Computed values

## rhombohedral Au₃Ba₂ (space group R3̄m, rhombohedral)
MACE-MPA-0 (machine-learned potential) results
elastic constant C44: 16.32 GPa
Poisson's ratio (Hill average): 0.318
longitudinal speed of sound in a polycrystal: 2.392 km/s
transverse speed of sound in a polycrystal: 1.236 km/s
elastic Debye temperature: 127.8 K

## tetragonal Al₄ZnAu (space group I4₁/amd, tetragonal)
SevenNet-0 (machine-learned potential) results
elastic constant C44: 24.86 GPa
Poisson's ratio (Hill average): 0.401
longitudinal speed of sound in a polycrystal: 4.551 km/s
transverse speed of sound in a polycrystal: 1.852 km/s
elastic Debye temperature: 236.4 K

## Hg2Zn2SeTe3 (space group P-4m2)
LDA results
elastic constant C44: 26.78 GPa
Poisson's ratio (Hill average): 0.341
longitudinal speed of sound in a polycrystal: 3.313 km/s
transverse speed of sound in a polycrystal: 1.629 km/s
elastic Debye temperature: 178.2 K

## tetragonal Cu₂BeGeTe₄ (space group I4̄, tetragonal)
PBEsol results
elastic constant C44: 37.83 GPa
Poisson's ratio (Hill average): 0.289
longitudinal speed of sound in a polycrystal: 4.040 km/s
transverse speed of sound in a polycrystal: 2.202 km/s
elastic Debye temperature: 250.1 K

## LaAgNiZn (space group R3m)
PET-OMat-S (machine-learned potential) results
elastic constant C44: 21.12 GPa
Poisson's ratio (Hill average): 0.352
longitudinal speed of sound in a polycrystal: 3.656 km/s
transverse speed of sound in a polycrystal: 1.746 km/s
elastic Debye temperature: 213.1 K

## hexagonal CuNi₂Ru (space group P6̄m2, hexagonal)
MACE-MPA-0 (machine-learned potential) results
elastic constant C44: 68.75 GPa
Poisson's ratio (Hill average): 0.308
longitudinal speed of sound in a polycrystal: 5.488 km/s
transverse speed of sound in a polycrystal: 2.891 km/s
elastic Debye temperature: 420.0 K

## tetragonal Ga₃CuAs₂Te₂ (space group P4̄m2, tetragonal)
PET-MAD-S 1.6 (machine-learned potential) results
elastic constant C44: 42.13 GPa
Poisson's ratio (Hill average): 0.262
longitudinal speed of sound in a polycrystal: 4.194 km/s
transverse speed of sound in a polycrystal: 2.382 km/s
elastic Debye temperature: 269.3 K

## tetragonal Cu₃RhPt₂ (space group P4/mmm, tetragonal)
MACE-MPA-0 (machine-learned potential) results
elastic constant C44: 94.26 GPa
Poisson's ratio (Hill average): 0.339
longitudinal speed of sound in a polycrystal: 4.258 km/s
transverse speed of sound in a polycrystal: 2.104 km/s
elastic Debye temperature: 294.0 K